gaseous Cu(NH2)(acac), name: (acetylacetonato)(amido)copper by B2GP-PLYP-D3(BJ)//ωB97X-D3(BJ) (remark: not checked against measurements; a ground state's spin is unsure) → adiabatic ionization energy 7.93 eV
F-terminated Si(110) (one F per surface Si atom), etch step (*Si)(*SiF)SiF2 + H(g) → (*Si)SiHF2 + *SiF• (H• breaking the Si-Si chain bond; once the site has reacted with 1 F2), 1.25 nm² surface cell by r2SCAN+rVV10 → ΔZPE_rxn (separated reactants → product) 0.22 eV
amorphous SiO2 with 4.1 OH per nm², etch step (*O)3Si(OH) + HF(g) + NH3(g) → (*O)2SiF(OH) + *OH + NH3(g) (HF breaking the Si-O back bond, with NH3 as the proton's relay), at a site where one Si atom starts bonded to O at 1.60, O at 1.63, O at 1.64, O at 1.64 Å, 1.45 nm² cell by rev-vdW-DF2//r2SCAN+rVV10 (remark: not checked against measurements; one patch of a glass that a learned potential made; one site of one small amorphous model; the surface is metastable, as it has a lower form) → co-adsorption energy of both molecules before reaction (negative if bound) -1.81 eV, reaction energy from the separated reactants to the separated products -0.71 eV, overall reaction energy at the most favorable site found, separated reactants to separated products -1.55 eV, reaction energy with products still adsorbed, relative to the separated reactants -1.41 eV
BCl3 adsorbed on fluorinated rutile SnO2(110), with 4.7 terminal F and 4.7 bridging F per nm², coverage 0.78 per nm², intact by RPBE-D3//r2SCAN+rVV10 (remark: not checked against measurements; depends on the slab's thickness; at best metastable, as a reacted form is lower in r2SCAN+rVV10) → E<sub>ads</sub> (negative for stable adsorption) -0.28 eV
the reaction CNC(CH3)NC* + O* → CNC(CH2)NC* + OH* on Co(0001) by optB88-vdW//rev-vdW-DF2 (remark: not checked against measurements) → reaction energy with each species adsorbed separately 0.93 eV
bare Ru(0001) slab, Cl atom (bonded to Si) of intact adsorbed Si(nPr)Cl3, coverage = 0.99/nm2 by RPBE ΔSCF on r2SCAN+rVV10 geometries (remark: not checked against measurements; at best metastable, as a reacted form is lower; the hole is probably overscreened in this small cell; a charge-transfer final state, so the main line may lie higher) → core-level Cl 2p3/2 binding-energy shift (relative to Cl bonded to Si in gaseous Si(nPr)Cl3, after adding the adsorbate-free surface's work function) -0.64 eV
MoO<sub>2</sub>Br<sub>2</sub>(a) → MoOBr<sub>2</sub>(a) + O(a) on the Mo(110) surface with a preadsorbed bromine density of 3.6 atoms/nm², surface cell area 1.12 nm² by optB88-vdW//rev-vdW-DF2 (remark: the same calculation in rev-vdW-DF2 missed its lab check on clean surfaces' barriers; the layer rearranges into a higher form than its reference, and a lower one may exist) → apparent activation energy relative to the gas-phase reactant -4.12 eV, transition-state destabilisation relative to the clean surface, both energies referenced to the gas (positive = less stable) 0.91 eV
RuAl(110) slab, initially bare, with O surface coverage of 16.0 atoms per square nanometre, reaction 1/2 O2(g) → O(surface), 1.00 nm² surface cell by RPBE//r2SCAN+rVV10 (remark: r2SCAN+rVV10 missed its lab check; a rebuilt layer, which a real surface needn't reach; r2SCAN+rVV10's magnetism here may be an artefact) → mean reaction energy between zero coverage and this coverage -3.28 eV, mean differential reaction energy over the coverage step from 12.0 per nm² to this coverage -4.11 eV
polar orthorhombic HfO<sub>2</sub> (Pca2<sub>1</sub>), interstitial indium diffusion, path: the lowest for long-range travel along one line, charge +1 by r²SCAN (remark: a rival form or path lies close; not checked against measurements) → migration volume (positive if pressure raises the barrier) 5.0 Å^3, slope of migration energy vs. tensile biaxial strain in the (001) plane -224 meV/%, slope of the hopping barrier versus tensile strain for uniaxial loading along [100] -172 meV/%
non-crystalline InGaZnO<sub>4</sub> formed by cooling at 270 kelvin per picosecond, O atom (bonded to 1 In, 2 Ga and 1 Zn; 2.87 Å from the defect) at an O vacancy holding two H (charge +2; as one H on metal and a hydroxyl; the missing O was bonded to 1 In, 1 Ga and 2 Zn; nearest metals Ga at 1.8 Å, In at 2.1 Å, Zn at 2.4 Å, Zn at 2.5 Å and In at 3.5 Å) by r²SCAN (remark: not checked against measurements; a learned potential made the glass; without the cell's charged background, about 0.2 eV higher per unit of positive charge; with the core hole its sign may differ) → initial-state O 1s core-level shift (CLS) from the mean O binding energy in the defect-free film 0.82 eV, O 1s binding energy shift in the initial-state approximation, relative to the same atom without the defect 0.10 eV
oxidative addition Mo(CO)5(g) + Si2H6(g) → Mo(SiH3)2(CO)5(g) by ωB97M-V//ωB97X-D3(BJ) (remark: this method missed its lab check on transition metals' reaction enthalpies; the bond is only partly broken in the product) → molar reaction enthalpy Δ<sub>r</sub>H at T = 298 K -74.0 kJ/mol, Gibbs free energy change for the reaction at 100 °C and 1 bar -8.9 kJ/mol, Gibbs free energy change for the reaction at 200 °C and 1 bar 8.6 kJ/mol, Gibbs free energy change for the reaction at 300 °C and 1 bar 26.0 kJ/mol, Gibbs free energy change for the reaction at 400 °C and 1 bar 43.2 kJ/mol
RuO<sub>2</sub> (P4<sub>2</sub>/mnm), interstitial hydrogen diffusion, direction of maximum diffusivity [001], in H<sub>2</sub> at 1 bar, extrapolated from infinite dilution, quantum tunneling and compound phases not considered by PBEsol + harmonic transition-state theory on rescaled r2SCAN geometries and vibrations (remark: not checked against measurements; run without spin, though r2SCAN would give the crystal moments) → common logarithm of the permeability coefficient in atoms per metre per second at 100 °C 11.8, common logarithm of the permeability coefficient in atoms per metre per second at 400 °C 15.2, common logarithm of the permeability coefficient in atoms per metre per second at 800 °C 16.9
gas-phase reaction Hf(NMe2)3(NEtMe) → HfH(NMe2)3 + MeN=CHMe by transition-state theory on r2SCAN-D4//PBE0-D3(BJ) (remark: not checked against measurements; the saddle lies below the separated products) → lg(k∞/s⁻¹) at T = 200 °C -5.0, lg(k∞/s⁻¹) at T = 300 °C -1.9, lg(k∞/s⁻¹) at T = 400 °C 0.4
a-TiO<sub>2</sub> with a surface OH coverage of 4.1 per nm², reaction Ru(tmm)(CO)3 → Ru(tmm)(CO)2* + CO (Ru(tmm)(CO)3 = tricarbonyl(trimethylenemethane)ruthenium) at a full inhibitor layer of bis(dimethylamino)dimethylsilane (bound by SiMe2(NMe2)2 + H* → SiC4H12N* + C2H7N; 2.0 per nm²), less one molecule per cell,, 1.46 nm² surface unit cell, gas-phase pressure of 10 Pa by transition-state theory on ωB97M-V//r2SCAN+rVV10 (remark: not checked against measurements; one patch of a glass that a learned potential made; with estimated vibrations) → log₁₀ of the net reaction rate per surface site (s⁻¹) at 150 °C, side reactions ignored -11.2, log₁₀ of the net reaction rate per surface site (s⁻¹) at 250 °C, side reactions ignored -9.2, log₁₀ of the net reaction rate per surface site (s⁻¹) at 350 °C, side reactions ignored -7.9
homoepitaxial Ag adatom on Ag(100) by PBEsol (remark: the same calculation in r2SCAN+rVV10 missed its lab check on metal adatoms) → adatom binding energy relative to the free atom (negative = bound) -2.518 eV
an O vacancy in a stack of orthorhombic Hf0.5Zr0.5O2 between TiN(111) electrodes with 5.6 more O per nm², 6.7 Å from the electrode's outer plane at interface 2, in the orthorhombic Hf0.5Zr0.5O2, at a site bonded to 2 Hf + 2 Zr, 6.3×10¹³ per cm² by HSE06 (remark: one site in one model; includes a false magnetism of the electrode; not checked against measurements) → formation energy with the electron reservoir at the electrode Fermi level and O<sub>2</sub> molecules as the atomic reservoir 6.27 eV, E<sub>scav</sub>(O), this site → interstitial in the electrode interior (negative = exothermic) 7.35 eV, O scavenging energy, site to pre-existing electrode N vacancy (negative if favorable) 1.82 eV, O transfer energy from this site to the nearer interface (negative = favourable) 2.42 eV